Calculated properties

crystal, symmetry, theory, remark, mean distance from the As site to its 4 nearest neighbours [Å]
GaAl3As4, Pm, PBEsol, -, 2.458
Li2TlAsO4, I-42m, r2SCAN, doubtful: two programs disagree under PBEsol, 1.702